Simulation summary

ωB97M-V//r2SCAN+rVV10 predicts that tris(methylcyclopentadienyl)yttrium adsorbed on a full inhibitor layer of aniline (bound by aniline + OH* → C6H6N* + H2O; 4.2 per nm²), less one molecule per cell, on non-crystalline HfO2 with 6.7 surface OH groups per square nanometer (surface cell area 1.19 nm²) (remark: not checked against measurements; one patch of a glass that a learned potential made) has a molecular adsorption energy (negative if bound) of -1.16 eV. RPBE//r2SCAN+rVV10 predicts that H2 adsorbed on a full inhibitor layer of (dimethylamino)dimethyl(octyl)silane (bound by SiMe2(nOct)(NMe2) → SiC12H28N* + ½ H2; 1.1 per nm²) on clean TiN (100) facet (surface cell area 1.78 nm²) (remark: r2SCAN+rVV10 missed its lab check on layers' densities and losses; the reference surface relaxed to a lower form) has a molecular adsorption energy (negative if bound) of 0.28 eV. r2SCAN+rVV10 gives the reaction [C6H5O3P]H* + Ru(EtCp)2 → [C6H5O3P]Ru(EtCp)* + EtCpH (Ru(EtCp)2 = bis(ethylcyclopentadienyl)ruthenium) at a full inhibitor layer of phenylphosphonic acid (bound by PhPO3H2 + OH* → PC6H6O3* + H2O; 3.4 per nm²) on non-crystalline SiO2 with 4.1 surface OH groups per square nanometer (surface cell area 1.45 nm²) (remark: not checked against measurements; one patch of a glass that a learned potential made; the slab has a lower form) an adsorbed-product state energy with respect to the isolated reactants of 0.49 eV and a reaction energy including product desorption, relative to the separated reactants of 1.30 eV. optB88-vdW//r2SCAN+rVV10 predicts that the reaction [C2H5S2]* + Ru(tmm)(CO)3 → [C2H5S2]Ru(tmm)(CO)2* + CO (Ru(tmm)(CO)3 = tricarbonyl(trimethylenemethane)ruthenium) at a full inhibitor layer of 1,2-ethanedithiol (bound by ethanedithiol → C2H5S2* + ½ H2; 3.2 per nm²) on Ru(0001) (clean surface) (surface cell area 1.57 nm²) (remark: not checked against measurements; a spectator ligand has slipped on or left its metal) has an adsorbed-product state energy with respect to the isolated reactants of -0.91 eV. transition-state theory on r2SCAN+rVV10 gives tris(dimethylamino)silane adsorbed on a full inhibitor layer of butanethiol (bound by BuSH → C4H9S* + ½ H2; 6.1 per nm²), less one molecule per cell, on W(110) (clean surface) (1.48 nm² surface unit cell, gas-phase pressure of 10 Pa) (remark: not checked against measurements; the reference layer relaxed to a lower form; with estimated vibrations) a log10(equilibrium coverage) of the molecularly adsorbed species at 250 °C, as a fraction of sites and with reactions neglected of -10.0. optB88-vdW//r2SCAN+rVV10 gives a full inhibitor layer of CF3C2H4SH (bound by CF3C2H4SH → C3H4SF3* + ½ H2) on Cu(111) (clean surface) (surface cell area 1.48 nm², 6.1 molecules nm⁻²) (remark: r2SCAN+rVV10 missed its lab check on layers' densities and losses) an average reaction energy per molecule of -1.21 eV.